DFT results

compound	space group	case	functional	remark	result
m-zirconium oxide	-	complex formed by substitutional nitrogen on the oxygen site and substitutional gallium on the zirconium site, charge +4, at a 3-fold site of O, C1 symmetry, local vibrational mode: the highest of 3, mainly a stretch of O-N	r2SCAN meta-GGA	its lab check passed, but had no case like this; the structure may be metastable in r2SCAN	isotope shift of the harmonic wavenumber (¹⁵N in place of ¹⁴N at the defect's N) -27.6 cm-1; isotope shift of the harmonic wavenumber (¹⁸O in place of ¹⁶O at an O 1.23 Å from the defect's N) -34.2 cm-1
amorphous In-Ga-O with In:Ga = 1:1	-	O atom (bonded to 3 In and 1 Ga; 3.10 Å from the defect) at an O vacancy with one H 3.0 Å away (charge +1; as H on metal; the missing O was bonded to 2 In and 2 Ga; the metals nearest to the vacant site are In at 2.2 Å, Ga at 2.4 Å, Ga at 2.4 Å, In at 2.8 Å and Ga at 3.4 Å)	LAK on r2SCAN geometries	such values missed their lab check; a learned potential made the glass	quadrupole coupling C_Q of ¹⁷O -2.72 MHz
amorphous In-Zn oxide (In:Zn = 5:1)	-	O atom (bonded to 4 In at 2.08 to 2.50 Å), defect-free, quenched sample 6	LAK on r2SCAN geometries	such values missed their lab check; a learned potential made the glass	quadrupole coupling C_Q of ¹⁷O 3.18 MHz
reaction of Al(C$_2$H$_5$)$_2$(CH$_3$O) with CH$_3$OH to form Al(C$_2$H$_5$)(CH$_3$O)$_2$ and C$_2$H$_6$ in the gas phase	-	-	ωB97M-V//ωB97X-D3(BJ)	-	Eckart tunneling factor at the highest transition state (100 °C) 1; Eckart tunneling factor at the highest transition state (200 °C) 1; Eckart tunneling factor at the highest transition state (300 °C) 1; Eckart tunneling factor at the highest transition state (400 °C) 1
α-quartz SiO2	P3221	Mg on Si's site next to S on O's site, charge +1, spin 1/2, about C1 symmetry, nucleus: O with 2 Si at 1.61 to 1.64 Å, 3.01 Å from the atom with the most spin	DD-PBE0 on HSE06 geometries	this charge is never the stable one	isotropic ¹⁷O hyperfine coupling a -13.7 MHz; axial ¹⁷O hyperfine coupling b (A∥ = a + 2b) -2.05 MHz; quadrupole coupling eQVzz/h of ¹⁷O -5.95 MHz; net spin on the atom (in its Voronoi cell) 0.014 electrons
the aqueous equilibrium [Co(C2H3O2)(H2O)5]²⁺ + C2H3O2⁻ ⇌ [Co(C2H3O2)2(H2O)4]⁺ + H2O	-	ligand, in any protonation state: acetate	ωB97M-V/SMD//B3LYP-D4 with no outer waters	this method missed its lab check; the method's mean absolute error on like measurements is 9.3 log units	log10 of the binding constant at 25 °C 13.6; standard Gibbs energy of reaction at 25 °C -77.6 kJ/mol
amorphous In-Zn oxide (In:Zn = 1:3)	-	Zn atom (bonded to 4 O; 2.13 Å from the defect) at an O vacancy (charge +2; the missing O was bonded to 1 In and 3 Zn; nearest metals Zn at 2.1 Å, Zn at 2.1 Å, In at 2.5 Å, Zn at 2.8 Å and In at 3.3 Å)	HSE06 on r2SCAN geometries	such values missed their lab check; a learned potential made the glass	quadrupole coupling C_Q of ⁶⁷Zn -20.8 MHz
O vacancy with added H near the Si$_4$O$_5$N$_2$/Si(001) interface	-	depth in a-Si$_4$O$_5$N$_2$ = 1.5 Å, relative to interface 1	HISS	one site in one model; the passivant doesn't stay bonded at the defect; not checked against measurements	passivation reaction energy (negative if exothermic) exchanging atoms with H2 molecules (Fermi level at mid-gap of Si) 0.27 eV